HNMe2 adsorbed on bare monoclinic HfO2(001), adsorbed without dissociation, 0.95/nm² by r²SCAN+rVV10 (remark: the surface is metastable, as it has a lower form) -> net Bader charge on the adsorbate 0.10 e, vacuum level shift on adsorption -1.00 eV